Computed values

PtCu4Au3 intermetallic [I4/mmm]
functional: r2SCAN meta-GGA
volume per atom: 14 Å^3/atom

lead oxide (PbO) [Pnma]
functional: r2SCAN+rVV10
mean Pb Bader volume: 24.0 Å3
mean O Bader volume: 13.5 Å3

alpha-PdCl2
functional: r2SCAN+rVV10
bulk modulus K: 23 GPa

V2IrPd [P4/mmm]
functional: r2SCAN meta-GGA
real permittivity ε′ at 633 nm: -5.8
imaginary dielectric function ε2(633 nm): 37

In5P3Te3 [Pmm2]
functional: r2SCAN+rVV10
density of states at the Fermi level with spin-orbit coupling: 0.003 per eV per atom

NiPdAuZn intermetallic [F-43m]
functional: r2SCAN meta-GGA
theoretical band gap in the presence of spin-orbit coupling: 0.00 eV

thallium plutonium tin bromide (TlPuSn2Br8) [P2/m]
functional: r2SCAN+rVV10
formation energy per atom: -1.2 eV per atom

lanthanum americium oxide (La3AmO7) [Cmcm]
functional: HSE06 hybrid DFT
theoretical bandgap: 2.5 eV

paratellurite (TeO2)
functional: r2SCAN meta-GGA
energy separation ΔE to the next valence band: 0.07 eV

strontium manganese gallium oxide (Sr3Mn2GaO9) [P-3m1]
functional: r2SCAN meta-GGA
Curie–Weiss temperature: -51 K

Sr2Pt intermetallic [C2/m]
functional: r2SCAN+rVV10
optical absorption per unit volume of a small spherical particle in water between 400 and 700 nm: 31 μm²/μm³
optical absorption per unit volume of a small spherical particle in water between 700 and 1350 nm: 9.0 μm²/μm³

Cu5Ag intermetallic [Pmmm]
functional: r2SCAN meta-GGA
DOS(EF): 0.28 per eV per atom

Sc2ZrAu3 intermetallic [P2/m]
functional: r2SCAN meta-GGA
DOS(EF): 0.72 per eV per atom

thallium bismuth copper sulfide (TlBi2CuS4) [Cmcm]
functional: r2SCAN+rVV10
mean Tl Bader volume: 29.2 Å3
mean Bi Bader volume: 21.6 Å3
mean Cu Bader volume: 13.4 Å3
mean S Bader volume: 26.7 Å3

magnesium hafnium titanium nitride (MgHf2TiN4) [Imma]
functional: r2SCAN meta-GGA
real permittivity ε′ at 633 nm: -1.3
imaginary dielectric function ε2(633 nm): 2.5

MgMn(SeO4)2 [I-4m2]
functional: r2SCAN+U
elastic shear modulus: 38.6 GPa
modulus of elasticity: 102 GPa
Poisson's coefficient ν: 0.32
ρ_calc: 4.27 g/cc
B: 86.7 GPa
universal anisotropy index A^U: 0.90

Ta2MnCo9 [P4/mmm]
functional: r2SCAN meta-GGA
mean Ta Bader volume: 12.4 Å3
mean Mn Bader volume: 10.6 Å3
mean Co Bader volume: 11.9 Å3

MnIn2SbO8 [Cmmm]
functional: r2SCAN+U
450 nm reflectance: 18 %
550 nm reflectance: 18 %
633 nm reflectance: 16 %
650 nm reflectance: 15 %

SrAuScTe3 [P21/m]
functional: r2SCAN+rVV10 shifted to the HSE06 gap
refractive index along the b axis at 589 nm: 3.77
refractive index at 589 nm at 22° to the c axis: 3.88
index of refraction at 589 nm along a principal axis tilted 36° from a: 4.04

cesium rubidium vanadium selenide (CsRb2VSe4) [I-42m]
functional: HSE06 hybrid DFT
theoretical bandgap: 2.1 eV

lanthanum cobalt nitride (LaCoN3) [C2/m]
functional: HSE06 hybrid DFT
theoretical bandgap: 1.4 eV

francium titanium vanadium fluoride (FrTiVF6) [Imma]
functional: r2SCAN+U
minimum Ti–F interatomic distance: 1.96 Å
minimum V–F interatomic distance: 2.05 Å
minimum Fr–F interatomic distance: 3.11 Å

Hf3TiZn4 intermetallic [P4/mmm]
functional: r2SCAN meta-GGA
B: 122 GPa

rubidium zinc selenide (Rb2Zn3Se4) [Ibam]
functional: r2SCAN+rVV10
energy separation ΔE to the next valence band: 0.00 eV